Simulation summary

h-BN (space group P63/mmc), C on N's site, at the measured lattice, charge -1, atom: B with 1 C at 1.46 Å and 2 N at 1.47 Å, 1.5 Å from the defect | r2SCAN | net Bader charge on B in the ground state: 2.10 e | change in B Bader charge relative to the perfect crystal: -0.12 e
SiC (space group P6$_3$mc), B_Si at the (0001) double Shockley stacking fault (2SSF) of type (6,2), 4H polytype, Zhdanov numbers counted towards the Si face, charge -1 | r2SCAN (VASP) | QTAIM charge of B in the site adjacent to the fault plane: 1.8 e | minimum B–C separation for the site nearest the fault plane: 1.766 Å | B off-site displacement (site nearest the fault plane): 0.00 Å | net atomic charge of B from Bader analysis, far from the fault: 1.8 e | shortest B–C bond length far from the fault: 1.766 Å | off-center displacement of B far from the fault: 0.00 Å
clean W(110), B atom (in BCl; bonded to Cl, and to 4 W of the surface) of reacted BCl3 (split into BCl (on W) and 2 × Cl (on W)), coverage 0.88 per nm² | r2SCAN on r2SCAN+rVV10 geometries (remark: other products may be lower) | net Bader charge of the boron atom in the ground state: 0.03 e | Q$_{Bader}$ of B (final state, incl. core-hole charge): -0.83 e | increase in the adsorbate's Bader electron population with the core hole (an overestimate of the charge transfer): 1.41
clean Ru(0001), B atom (in B2H5; bonded to 3 H and B, and to 3 Ru of the surface) of reacted B2H6 (split into B2H5 (on Ru) and H (on Ru)), coverage 0.99 per nm² | r2SCAN on r2SCAN+rVV10 geometries (remark: other products may be lower) | net Bader charge of the boron atom in the ground state: 1.09 e | Q$_{Bader}$ of B (final state, incl. core-hole charge): -0.46 e | increase in the adsorbate's Bader electron population with the core hole (an overestimate of the charge transfer): 1.00